First-principles data

* BaInGa (space group C2/m, no. 12): r2SCAN, for the best-conducting or the mean polarisation energy of the lowest plasmon for the best-conducting or the mean polarisation 10.82 eV